Formula & Symmetry & System & Theory & E_form [eV per atom] & measured \\
\hline
Sr₀.₇₅Y₀.₂₅PtSn & Pnma & statistically disordered mixed crystal & r²SCAN & -0.98 & - \\
In₃AgAs₂Se₂ & P-4m2 & - & r2SCAN+rVV10 & -0.42 & - \\
NiFeO₅P & Pnma & - & r2SCAN+U & -2.00 & - \\
In2BrCl & Amm2 & - & r2SCAN+rVV10 & -0.86 & - \\
Sr₃V₁.₅Mn₀.₅O₇ & I4/mmm & statistically disordered mixed crystal & r2SCAN+U & -2.91 & - \\
Ba₂Mg₀.₇₅Zn₀.₂₅TeO₆ & Fm-3m & statistically disordered mixed crystal & r²SCAN & -2.44 & - \\
Na₈GeAs₄ & Fd-3m & - & r²SCAN & -0.55 & - \\
forsterite (Mg₂SiO₄) & Pnma & - & r²SCAN & -3.08 & formation enthalpy -2174 kJ/mol, or -3.2189 eV/atom (298 K) \\
NiCrP & Pnma & - & r²SCAN & -0.61 & - \\
zircon-type VBiO₄ & - & - & r²SCAN & -2.12 & - \\
SnGaI₂Br & Cmcm & - & r2SCAN+rVV10 & -0.50 & - \\
Ca₀.₅Y₀.₅Mn₂Ge₂ & I4/mmm & statistically disordered mixed crystal & r²SCAN & -0.55 & - \\